Relaxed structures from a DFT study of interstitial Cu at the 90° Shockley partial in Ge (Fd-3m)

They can include metastable forms and reference structures, such as a clean host or a free molecule. Learned potentials proposed many of the starting structures, and made any amorphous part.

The defect in the dipole's cell (CuGe576, charge -3), relaxed in r2SCAN:
577
Lattice="19.6666 -19.7399 -0.006 21.9507 19.7399 -0.0039 0 0 16.0607" pbc="T T T"
Ge 17.186 -13.569 0.031
Ge 24.11 -13.558 0.029
Ge 19.497 -12.743 0.026
Ge 26.378 -12.687 0.025
Ge 12.451 -10.299 0.021
Ge 19.459 -10.283 -0.004
Ge 14.791 -9.459 -0.003
Ge 7.804 -6.947 0.033
Ge 10.134 -6.036 0.034
Ge 10.126 -3.514 0.041
Ge 32.064 6.026 0.019
Ge 34.407 6.93 0.028
Ge 29.756 10.286 0.017
Ge 15.833 12.71 0.026
Ge 22.715 12.748 0.02
Ge 18.106 13.567 0.029
Ge 25.027 13.57 0.025
Ge 21.941 -16.855 0.068
Ge 17.289 -16.031 0.059
Ge 33.142 -2.956 0.066
Ge 5.287 -2.865 0.071
Ge 39.638 -0.414 0.129
Ge 2.583 0.423 0.134
Ge 36.935 2.859 0.069
Ge 9.035 3.014 0.093
Ge 32.111 3.478 0.067
Ge 4.544 3.729 0.073
Ge 18.016 16.017 0.072
Ge 24.932 16.032 0.055
Ge 20.284 16.864 0.067
Ge 4.932 -0.403 0.186
Ge 37.285 0.401 0.175
Ge 32.66 -0.553 0.402
Ge 9.506 0.628 0.438
Ge 30.276 -0.634 1.613
Ge 11.834 0.641 1.581
Ge 16.45 -0.409 1.828
Ge 29.777 -10.223 1.95
Ge 32.084 -7.079 1.946
Ge 27.514 -6.193 1.943
Ge 27.565 -3.759 1.917
Ge 20.76 -3.703 1.935
Ge 13.727 -3.632 1.919
Ge 29.866 -3.025 1.904
Ge 16.128 -2.861 1.922
Ge 23.089 -2.863 1.931
Ge 23.33 -0.405 1.903
Ge 18.802 0.415 1.883
Ge 25.659 0.431 1.879
Ge 19.096 2.868 1.921
Ge 26.053 2.873 1.928
Ge 12.306 3.027 1.881
Ge 21.427 3.71 1.931
Ge 14.614 3.753 1.905
Ge 14.68 6.193 1.936
Ge 10.126 7.101 1.949
Ge 13.673 -13.597 2.048
Ge 20.664 -13.566 2.038
Ge 15.997 -12.751 2.035
Ge 22.957 -12.735 2.032
Ge 15.97 -10.279 2.008
Ge 22.914 -10.282 2
Ge 18.299 -9.458 2
Ge 11.289 -9.429 2.03
Ge 25.204 -9.44 1.991
Ge 18.327 -6.992 1.97
Ge 25.217 -6.997 1.963
Ge 11.303 -6.916 2.032
Ge 20.656 -6.165 1.965
Ge 34.347 -6.208 2.02
Ge 6.591 -6.144 2.044
Ge 13.662 -6.117 1.97
Ge 28.464 3.636 1.951
Ge 28.537 6.12 1.966
Ge 21.543 6.172 1.958
Ge 7.855 6.253 2.043
Ge 30.902 6.902 2.03
Ge 16.978 7.003 1.956
Ge 23.872 6.999 1.965
Ge 17 9.448 1.987
Ge 30.923 9.417 2.023
Ge 23.91 9.464 1.992
Ge 12.434 10.245 1.954
Ge 19.293 10.287 1.995
Ge 26.239 10.282 2.001
Ge 19.256 12.741 2.029
Ge 26.217 12.755 2.027
Ge 21.549 13.573 2.033
Ge 18.482 -16.854 2.074
Ge 20.772 -16.022 2.069
Ge 34.282 -3.767 2.063
Ge 6.521 -3.669 2.067
Ge 36.524 -2.881 2.075
Ge 8.835 -2.76 2.08
Ge 1.472 -0.415 2.137
Ge 40.745 0.423 2.13
Ge 33.405 2.764 2.11
Ge 5.689 2.896 2.088
Ge 35.717 3.67 2.073
Ge 7.915 3.821 2.09
Ge 21.449 16.03 2.067
Ge 23.739 16.86 2.07
Ge 36.149 -0.431 2.2
Ge 6.043 0.442 2.208
Ge 8.418 -0.312 2.388
Ge 33.757 0.314 2.383
Ge 12.94 -0.299 3.65
Ge 29.198 0.316 3.654
Ge 26.82 -0.416 3.831
Ge 15.332 0.424 3.818
Ge 30.941 -6.318 3.946
Ge 30.938 -3.918 3.915
Ge 17.272 -3.7 3.937
Ge 24.204 -3.692 3.941
Ge 19.629 -2.874 3.941
Ge 26.518 -2.867 3.918
Ge 12.568 -2.755 3.918
Ge 19.902 -0.417 3.905
Ge 22.239 0.431 3.916
Ge 29.637 2.756 3.934
Ge 15.669 2.872 3.908
Ge 22.555 2.884 3.939
Ge 17.984 3.7 3.931
Ge 24.914 3.712 3.942
Ge 11.258 3.921 3.91
Ge 11.264 6.325 3.947
Ge 13.577 7.038 3.947
Ge 17.188 -13.565 4.048
Ge 24.109 -13.56 4.044
Ge 19.499 -12.739 4.041
Ge 26.377 -12.691 4.04
Ge 12.454 -10.291 4.037
Ge 19.462 -10.278 4.012
Ge 26.339 -10.258 4.002
Ge 14.793 -9.455 4.013
Ge 21.772 -9.449 4.004
Ge 28.63 -9.445 3.962
Ge 14.82 -6.971 3.981
Ge 21.798 -6.989 3.976
Ge 28.626 -7.026 3.951
Ge 7.805 -6.947 4.047
Ge 17.172 -6.167 3.974
Ge 24.107 -6.15 3.968
Ge 10.134 -6.036 4.049
Ge 32.075 6.034 4.05
Ge 18.092 6.158 3.959
Ge 25.025 6.177 3.971
Ge 34.408 6.944 4.047
Ge 20.402 6.997 3.969
Ge 27.38 6.974 3.978
Ge 13.578 9.458 3.963
Ge 20.437 9.457 3.997
Ge 27.416 9.457 4.005
Ge 15.865 10.282 3.992
Ge 22.747 10.286 4.004
Ge 29.757 10.286 4.03
Ge 15.828 12.72 4.028
Ge 22.717 12.748 4.034
Ge 18.102 13.573 4.039
Ge 25.028 13.57 4.039
Ge 21.941 -16.855 4.082
Ge 17.296 -16.026 4.078
Ge 10.127 -3.514 4.056
Ge 33.157 -2.999 4.1
Ge 5.289 -2.866 4.084
Ge 39.624 -0.412 4.14
Ge 2.589 0.423 4.144
Ge 36.942 2.871 4.092
Ge 9.035 3.015 4.109
Ge 32.088 3.512 4.071
Ge 4.544 3.728 4.087
Ge 18.005 16.025 4.08
Ge 24.934 16.031 4.068
Ge 20.277 16.866 4.079
Ge 4.936 -0.403 4.198
Ge 37.266 0.409 4.191
Ge 32.683 -0.619 4.481
Ge 9.506 0.629 4.455
Ge 30.333 -0.639 5.563
Ge 11.833 0.643 5.595
Ge 16.443 -0.408 5.848
Ge 27.588 -3.739 5.928
Ge 13.726 -3.63 5.936
Ge 29.902 -3.027 5.906
Ge 16.126 -2.86 5.939
Ge 23.098 -2.857 5.947
Ge 23.379 -0.403 5.905
Ge 18.794 0.417 5.907
Ge 25.734 0.423 5.864
Ge 19.094 2.87 5.938
Ge 26.069 2.872 5.94
Ge 12.304 3.029 5.897
Ge 28.474 3.638 5.944
Ge 21.425 3.713 5.949
Ge 14.613 3.754 5.921
Ge 22.961 -12.73 6.047
Ge 15.972 -10.277 6.024
Ge 22.919 -10.275 6.015
Ge 29.777 -10.227 5.968
Ge 18.3 -9.455 6.016
Ge 11.289 -9.424 6.046
Ge 25.21 -9.432 6.006
Ge 32.084 -7.083 5.963
Ge 18.33 -6.99 5.986
Ge 25.228 -6.986 5.978
Ge 11.303 -6.913 6.048
Ge 20.659 -6.162 5.981
Ge 27.528 -6.179 5.957
Ge 34.356 -6.235 6.043
Ge 13.662 -6.115 5.986
Ge 20.766 -3.7 5.951
Ge 28.543 6.122 5.981
Ge 14.678 6.195 5.953
Ge 21.541 6.174 5.974
Ge 30.905 6.916 6.046
Ge 16.976 7.005 5.967
Ge 23.87 7.002 5.981
Ge 10.126 7.098 5.966
Ge 30.921 9.426 6.041
Ge 16.999 9.45 5.994
Ge 23.909 9.466 6.008
Ge 12.433 10.242 5.972
Ge 19.292 10.289 6.007
Ge 26.239 10.284 6.015
Ge 19.255 12.743 6.039
Ge 26.217 12.756 6.042
Ge 21.549 13.573 6.044
Ge 18.491 -16.85 6.089
Ge 20.779 -16.018 6.084
Ge 13.673 -13.592 6.063
Ge 20.669 -13.561 6.053
Ge 15.999 -12.749 6.052
Ge 6.591 -6.143 6.058
Ge 34.296 -3.804 6.091
Ge 6.521 -3.669 6.081
Ge 36.526 -2.886 6.093
Ge 8.835 -2.76 6.094
Ge 1.478 -0.415 6.143
Ge 40.755 0.427 6.132
Ge 33.388 2.765 6.106
Ge 5.689 2.895 6.103
Ge 35.704 3.674 6.086
Ge 7.915 3.821 6.105
Ge 7.855 6.252 6.058
Ge 21.45 16.029 6.077
Ge 23.741 16.859 6.081
Ge 36.168 -0.432 6.229
Ge 6.045 0.442 6.221
Ge 8.417 -0.313 6.404
Ge 33.783 0.319 6.423
Ge 12.932 -0.298 7.668
Ge 29.298 0.304 7.683
Ge 26.888 -0.41 7.833
Ge 15.323 0.425 7.834
Ge 30.954 -3.901 7.939
Ge 26.542 -2.857 7.933
Ge 12.565 -2.755 7.934
Ge 19.922 -0.414 7.912
Ge 22.271 0.429 7.918
Ge 29.65 2.763 7.935
Ge 15.666 2.872 7.923
Ge 17.98 3.705 7.946
Ge 11.257 3.92 7.927
Ge 19.466 -10.274 8.027
Ge 26.343 -10.253 8.018
Ge 14.796 -9.451 8.029
Ge 21.777 -9.444 8.019
Ge 28.633 -9.437 7.978
Ge 14.823 -6.967 7.997
Ge 21.806 -6.983 7.991
Ge 28.633 -7.016 7.968
Ge 30.947 -6.304 7.962
Ge 17.175 -6.164 7.989
Ge 24.116 -6.142 7.983
Ge 17.275 -3.697 7.952
Ge 24.222 -3.684 7.953
Ge 19.635 -2.87 7.955
Ge 22.562 2.885 7.951
Ge 24.922 3.71 7.951
Ge 18.089 6.164 7.974
Ge 25.028 6.176 7.983
Ge 11.264 6.323 7.964
Ge 13.575 7.039 7.966
Ge 20.4 6.999 7.983
Ge 27.382 6.977 7.99
Ge 13.577 9.46 7.983
Ge 20.435 9.458 8.011
Ge 27.415 9.46 8.019
Ge 15.87 10.267 8.01
Ge 22.746 10.287 8.019
Ge 29.755 10.293 8.046
Ge 15.838 12.698 8.046
Ge 22.716 12.748 8.048
Ge 21.945 -16.853 8.097
Ge 17.299 -16.021 8.089
Ge 17.193 -13.56 8.062
Ge 24.112 -13.556 8.06
Ge 19.504 -12.735 8.056
Ge 26.38 -12.687 8.056
Ge 12.456 -10.286 8.053
Ge 7.803 -6.942 8.063
Ge 10.133 -6.035 8.065
Ge 10.125 -3.513 8.072
Ge 33.184 -3.006 8.118
Ge 5.289 -2.866 8.098
Ge 39.656 -0.411 8.144
Ge 36.945 2.876 8.099
Ge 9.033 3.015 8.125
Ge 32.096 3.52 8.078
Ge 4.546 3.731 8.103
Ge 32.08 6.042 8.062
Ge 34.412 6.95 8.063
Ge 18.107 13.567 8.052
Ge 25.027 13.57 8.054
Ge 18.017 16.019 8.092
Ge 24.934 16.031 8.082
Ge 20.287 16.864 8.091
Ge 4.937 -0.404 8.209
Ge 2.593 0.425 8.151
Ge 37.314 0.419 8.194
Ge 32.753 -0.62 8.527
Ge 9.499 0.629 8.472
Ge 30.407 -0.621 9.638
Ge 11.826 0.641 9.614
Ge 27.606 -3.725 9.948
Ge 29.922 -3.005 9.932
Ge 16.446 -0.407 9.856
Ge 23.406 -0.401 9.912
Ge 18.799 0.418 9.91
Ge 25.771 0.421 9.869
Ge 19.094 2.871 9.95
Ge 26.076 2.872 9.949
Ge 12.303 3.026 9.913
Ge 28.478 3.64 9.946
Ge 14.612 3.753 9.937
Ge 15.976 -10.273 10.039
Ge 22.923 -10.271 10.031
Ge 29.778 -10.222 9.984
Ge 18.304 -9.452 10.031
Ge 25.214 -9.425 10.022
Ge 32.082 -7.068 9.986
Ge 18.334 -6.986 10
Ge 25.235 -6.979 9.994
Ge 20.664 -6.158 9.995
Ge 27.535 -6.167 9.974
Ge 13.662 -6.114 10.001
Ge 20.775 -3.696 9.963
Ge 13.725 -3.63 9.95
Ge 16.125 -2.859 9.952
Ge 23.109 -2.853 9.958
Ge 21.426 3.712 9.959
Ge 28.545 6.123 9.991
Ge 14.678 6.193 9.969
Ge 21.541 6.174 9.987
Ge 16.976 7.005 9.988
Ge 23.872 7 9.994
Ge 10.126 7.101 9.982
Ge 16.999 9.45 10.018
Ge 23.909 9.465 10.023
Ge 12.431 10.253 9.99
Ge 19.293 10.286 10.023
Ge 26.239 10.282 10.031
Ge 18.492 -16.849 10.101
Ge 20.78 -16.016 10.098
Ge 13.681 -13.587 10.076
Ge 20.672 -13.559 10.068
Ge 16.005 -12.745 10.066
Ge 22.964 -12.727 10.063
Ge 11.289 -9.423 10.061
Ge 11.303 -6.912 10.063
Ge 34.365 -6.249 10.054
Ge 6.589 -6.143 10.075
Ge 34.319 -3.827 10.098
Ge 6.519 -3.669 10.098
Ge 36.542 -2.893 10.102
Ge 8.832 -2.76 10.11
Ge 40.776 0.43 10.139
Ge 33.402 2.772 10.109
Ge 5.688 2.897 10.12
Ge 35.714 3.681 10.097
Ge 7.914 3.822 10.122
Ge 7.855 6.254 10.074
Ge 30.905 6.921 10.055
Ge 30.92 9.429 10.054
Ge 19.258 12.739 10.054
Ge 26.216 12.755 10.058
Ge 21.55 13.572 10.06
Ge 21.453 16.028 10.092
Ge 23.743 16.859 10.095
Ge 1.491 -0.414 10.154
Ge 36.234 -0.433 10.218
Ge 6.037 0.442 10.239
Ge 8.41 -0.314 10.421
Ge 33.887 0.344 10.428
Ge 12.936 -0.298 11.682
Ge 29.301 0.313 11.73
Ge 15.329 0.424 11.848
Ge 12.566 -2.755 11.95
Ge 26.545 -2.847 11.949
Ge 19.919 -0.415 11.916
Ge 26.892 -0.402 11.866
Ge 22.265 0.426 11.916
Ge 29.642 2.769 11.942
Ge 15.669 2.871 11.938
Ge 11.257 3.92 11.942
Ge 19.467 -10.273 12.042
Ge 26.345 -10.249 12.034
Ge 14.795 -9.453 12.043
Ge 21.778 -9.442 12.034
Ge 28.634 -9.43 11.994
Ge 14.822 -6.969 12.011
Ge 21.808 -6.982 12.006
Ge 28.636 -7.008 11.987
Ge 30.944 -6.279 11.987
Ge 17.174 -6.165 12.003
Ge 24.118 -6.139 11.998
Ge 30.976 -3.87 11.968
Ge 17.274 -3.698 11.963
Ge 24.226 -3.681 11.969
Ge 19.633 -2.872 11.965
Ge 22.559 2.881 11.961
Ge 17.984 3.702 11.961
Ge 24.918 3.704 11.96
Ge 18.091 6.161 11.99
Ge 25.027 6.171 11.996
Ge 11.264 6.324 11.978
Ge 13.576 7.039 11.979
Ge 20.402 6.999 11.999
Ge 27.382 6.969 12.005
Ge 13.578 9.46 11.996
Ge 20.436 9.458 12.028
Ge 27.415 9.454 12.035
Ge 15.868 10.276 12.032
Ge 22.747 10.287 12.035
Ge 21.942 -16.854 12.113
Ge 17.302 -16.022 12.104
Ge 17.195 -13.561 12.077
Ge 24.112 -13.555 12.075
Ge 19.505 -12.734 12.071
Ge 26.38 -12.684 12.071
Ge 12.456 -10.289 12.067
Ge 7.802 -6.945 12.079
Ge 10.133 -6.036 12.08
Ge 10.124 -3.513 12.088
Ge 33.22 -2.996 12.107
Ge 5.287 -2.866 12.116
Ge 36.95 2.871 12.109
Ge 9.034 3.014 12.14
Ge 32.088 3.523 12.073
Ge 4.544 3.731 12.119
Ge 32.079 6.042 12.065
Ge 34.411 6.947 12.075
Ge 29.755 10.288 12.063
Ge 15.834 12.711 12.074
Ge 22.715 12.748 12.064
Ge 18.11 13.563 12.067
Ge 25.026 13.571 12.07
Ge 18.022 16.01 12.105
Ge 24.932 16.032 12.1
Ge 20.29 16.862 12.106
Ge 4.931 -0.403 12.23
Ge 39.683 -0.411 12.151
Ge 2.584 0.423 12.175
Ge 37.355 0.418 12.191
Ge 32.763 -0.615 12.417
Ge 9.502 0.628 12.485
Ge 11.83 0.642 13.629
Ge 30.431 -0.518 13.714
Ge 16.451 -0.408 13.871
Ge 23.367 -0.406 13.922
Ge 18.804 0.415 13.923
Ge 25.716 0.415 13.874
Ge 12.305 3.027 13.927
Ge 22.925 -10.269 14.045
Ge 29.779 -10.223 13.997
Ge 18.298 -9.458 14.045
Ge 25.217 -9.418 14.036
Ge 32.086 -7.072 13.995
Ge 18.328 -6.992 14.014
Ge 25.241 -6.969 14.009
Ge 20.657 -6.164 14.008
Ge 13.662 -6.116 14.016
Ge 27.543 -6.144 13.99
Ge 20.764 -3.702 13.976
Ge 27.626 -3.693 13.963
Ge 13.727 -3.631 13.964
Ge 16.128 -2.86 13.966
Ge 23.095 -2.861 13.97
Ge 29.946 -2.938 13.96
Ge 19.097 2.869 13.965
Ge 26.058 2.863 13.965
Ge 28.459 3.624 13.951
Ge 21.429 3.71 13.974
Ge 14.614 3.752 13.951
Ge 28.538 6.111 14.01
Ge 14.679 6.193 13.982
Ge 21.543 6.172 14.002
Ge 16.978 7.004 14.002
Ge 23.873 6.998 14.008
Ge 10.127 7.101 13.996
Ge 17 9.449 14.034
Ge 23.909 9.463 14.038
Ge 12.434 10.251 14.001
Ge 19.293 10.289 14.04
Ge 26.239 10.281 14.046
Ge 18.488 -16.852 14.119
Ge 20.777 -16.018 14.115
Ge 13.673 -13.605 14.088
Ge 20.67 -13.56 14.084
Ge 15.997 -12.756 14.08
Ge 22.964 -12.726 14.078
Ge 15.97 -10.282 14.053
Ge 11.289 -9.428 14.076
Ge 11.303 -6.915 14.078
Ge 34.358 -6.221 14.084
Ge 6.59 -6.144 14.091
Ge 34.304 -3.786 14.126
Ge 6.519 -3.669 14.114
Ge 36.553 -2.905 14.118
Ge 8.832 -2.76 14.126
Ge 33.381 2.731 14.086
Ge 5.688 2.896 14.135
Ge 35.707 3.657 14.11
Ge 7.914 3.822 14.136
Ge 7.855 6.253 14.089
Ge 30.899 6.907 14.062
Ge 30.921 9.421 14.071
Ge 19.256 12.743 14.074
Ge 26.216 12.755 14.073
Ge 21.549 13.573 14.078
Ge 21.45 16.029 14.111
Ge 23.74 16.86 14.115
Ge 36.275 -0.454 14.199
Ge 1.477 -0.415 14.182
Ge 40.753 0.424 14.175
Ge 6.038 0.441 14.255
Ge 8.413 -0.313 14.435
Ge 33.921 0.283 14.367
Cu 31.429 1.182 15.216
Ge 12.941 -0.299 15.696
Ge 29.039 0.248 15.764
Ge 26.69 -0.452 15.918
Ge 19.914 -0.417 15.937
Ge 15.333 0.423 15.862
Ge 22.257 0.427 15.939
Ge 26.341 -10.253 16.047
Ge 21.769 -9.454 16.049
Ge 28.631 -9.436 16.005
Ge 14.82 -6.973 16.026
Ge 21.791 -6.997 16.02
Ge 28.629 -7.016 15.996
Ge 30.942 -6.302 15.993
Ge 17.172 -6.167 16.018
Ge 24.097 -6.162 16.013
Ge 30.935 -3.897 15.979
Ge 17.274 -3.699 15.98
Ge 24.187 -3.711 15.983
Ge 19.632 -2.874 15.981
Ge 26.495 -2.895 15.967
Ge 12.568 -2.755 15.964
Ge 29.546 2.719 15.974
Ge 15.67 2.871 15.952
Ge 22.558 2.881 15.98
Ge 17.985 3.701 15.976
Ge 24.917 3.707 15.979
Ge 11.258 3.921 15.956
Ge 18.092 6.16 16.005
Ge 25.027 6.173 16.013
Ge 11.265 6.324 15.992
Ge 13.577 7.038 15.993
Ge 20.403 6.997 16.014
Ge 27.381 6.971 16.02
Ge 13.579 9.458 16.009
Ge 20.436 9.457 16.043
Ge 15.868 10.274 16.046
Ge 22.747 10.286 16.05
Ge 27.416 9.455 16.05
